Computed values

With PBEsol, we obtain for BaAg2GeSe3S [Cm, monoclinic] (under biaxial strain of -0.75% in the (010) plane) a mean atomic volume of 24.8 Å³/atom.
With r2SCAN, we obtain for PtPdSb4 [R-3m] a mean atomic volume of 23.9 Å³/atom.
With PBEsol, we obtain for Pd5PbSb [P4/mmm] a mean atomic volume of 17.4 Å³/atom.
Calculations on Ti4TaAl5 [P4/mmm, tetragonal] (under biaxial strain of -0.8% in the (001) plane) with PBEsol yield a mean atomic volume of 15.8 Å³/atom.